## bare Mo(110) surface, surface Mo atom (bonded to 10 Mo, and to 2 C of the adsorbate; 0.1 Å above the adsorbate-free surface's top heavy atom) beside intact adsorbed 1,3-dimethylimidazol-2-ylidene, surface coverage 0.89 nm⁻²
r2SCAN+rVV10 results
lower end of the Mo–Mo bond-length range: 2.71 angstrom
longest Mo–Mo bond length: 3.20 angstrom
bond length between surface Mo and adsorbate C: 2.37 angstrom

## amorphous InGaZnO4 of low density (5.53 g/cm³), In atom (neighbours O at 2.10, 2.12, 2.18, 2.26 and 2.50 Å; nearest metal Ga at 2.99 Å; 1.72 Å from the defect) with the most spin in its sphere at an O vacancy (charge +1; the missing O was bonded to 3 In and 1 Ga; nearest metals In at 1.7 Å, Ga at 2.0 Å, In at 2.5 Å, In at 2.5 Å and Zn at 3.3 Å)
HSE06 on r2SCAN geometries results
remark: a learned potential made the glass; this form is never the stable one in HSE06
N_s↑ − N_s↓ in the atom's PAW sphere: 0.072 electrons
l = 1 projected spin population in the atom's PAW augmentation sphere: 0.060 electrons
spin-up minus spin-down d occupation in the atom's PAW sphere: 0.014 electrons

## WSi2 in I4/mmm, C11b-type, stress-relaxed [100] tensile test, constant hydrostatic P = 4 GPa, stress and strain referenced to the unstretched crystal at P
r²SCAN results
remark: not checked against measurements; in r2SCAN an instability sets in before the peak
theoretical tensile strength, taken at the first true-stress peak: 42.2 GPa
nominal tensile strain at the stress maximum: 15 %

## clean (001) face of TiSi2 in the C54 structure, O atom (bonded to C, and to Ti of the surface) of intact adsorbed hexafluoroacetylacetone (enol), surface coverage 0.64 nm⁻²
RPBE ΔSCF on r2SCAN+rVV10 geometries results
remark: its lab check passed, but had no case like this; the thin slab distorts; the surface is metastable, as it has a lower form
O 1s binding energy (referenced to the Fermi level, calibrated to one measured line): 531.64 eV

## Al_In defect near the interface between amorphous Al2O3 and the amorphous In3GaZn2O8 beneath it, distance from interface 1 into the amorphous In3GaZn2O8: 2.3 Å
HISS results
remark: one site in one model; shallow levels aren't counted
equilibrium charge state for E_F = E_VBM of a-In3GaZn2O8: 2 e
thermodynamically stable charge state for E_F at the a-In3GaZn2O8 CBM: 0.00 e

## the reaction CH3* + O* → CH2* + OH* on Ru(0001)
rev-vdW-DF2 results
remark: not checked against measurements
surface reaction energy ΔE, each adsorbate in its own cell: 0.54 eV

## ZrO2 + 6.25 at.% Y (cation basis), orthorhombic Pbca, antipolar, with 1.56% of O sites empty to balance the dopant charge, on a (001) polar-phase template at 0% epitaxial strain, in its own energetically favored orientation, one Zr30Y2O63 quasirandom configuration
r2SCAN+rVV10 results
Bader charge of Y (average): 2.23 e
Bader charge of Zr (average): 2.69 e
Bader charge of O (average): -1.35 e

## the gas-phase reaction YFCl2 → YCl2 + F
a collision-limit estimate on ωB97M(2)//PBE0-D3(BJ) results
remark: not checked against measurements
log10 of the upper limit to the high-pressure-limit rate constant (s⁻¹) at 200 °C: -55.1
log10 of the upper limit to the high-pressure-limit rate constant (s⁻¹) at 300 °C: -42.6
log10 of the upper limit to the high-pressure-limit rate constant (s⁻¹) at 400 °C: -33.8

## bare rutile SnO2(110), ligand transfer O* + SO2Cl2 → O-SO2Cl* + Cl*, which hands Cl to a top Sn atom (originally bonded to 5 O), 1.29 nm² cell
ωB97M-V//r2SCAN+rVV10 results
remark: not checked against measurements; a higher saddle may lie on the way; sensitive to the slab's thickness; the barrier may be largely the molecule's release from another site
E(TS) − E(adsorbed state): 1.63 eV
energy of the transition state relative to the isolated reactants: 0.20 eV
E_b,rev: 2.94 eV
max_(i<j) (E_j − E_i) along the reaction path: 1.63 eV

## P63mc phase of ZnO incorporating 1.2×10²¹ Al atoms per cm³ in place of 2.78% of its Zn atoms, neutral dopants on a regular lattice, r2SCAN cell of the dopant-free crystal, SOC off
HSE06 on r2SCAN geometries results
remark: this method missed its lab check
E_F − E_V: 3.587 eV
increase in the optical absorption threshold energy: 1.218 eV
electron Drude effective mass: 0.439 m0
unscreened Drude plasma energy: 1.92 eV

## elementary step Ta(NH2)* → Ta(NH)* + H* on the N-terminated (10-11) surface of ε-phase TaN
harmonic transition-state theory on rev-vdW-DF2 results
remark: this method missed its lab check on barriers
log10 of the rate constant of the forward reaction in s⁻¹ at 200 °C: 5.2
log10 of the rate constant of the forward reaction in s⁻¹ at 300 °C: 6.6
log10 of the rate constant of the forward reaction in s⁻¹ at 400 °C: 7.6
300 °C reverse rate constant per site at unit coverages, log10(k/s⁻¹): -2.8

## Si4O5N2 on Si(001), O atom (bonded to 2 Si at 1.63 to 1.64 Å with an angle of 147°; 2.7 Å from the defect's centre; 2.7 Å into the amorphous Si4O5N2 from the interface) at a Si dangling bond (backed by three Si, a model of the Pb1 centre) with added OH (charge 0; 0.1 Å into the amorphous Si4O5N2 from the interface) in a stack
r2SCAN ΔSCF on HSE06 geometries results
remark: atoms' shifts narrowly missed their lab check; one small model of the interface
ΔE_B(O 1s) relative to the same atom in the defect-free system: 0.37 eV